Calculated properties

compound; space group; system; theory; calculated smallest direct gap [eV]
MgGaAlO4; No. 160; -; evGW@r²SCAN; 6.095
Sn3AsO4F3; No. 146; -; HSE06; 4.681
Rb4AuI2Cl; No. 10; on the lattice of Cs4AuI2Cl; HSE06; 3.964
Ga2Sb2Te5Se; No. 8; on the lattice of Ga2Al2Te5Se; HSE06+D3(BJ); 1.182